First-principles data

monoclinic Sb2SeTe2 (space group Cm, no. 8) by HSE06 with spin-orbit coupling => valley splitting at the valence band maximum (HSE06) 0.000 meV, offset of the smallest direct gap above the band gap from the HSE06 hybrid functional with spin-orbit interaction 0.36 eV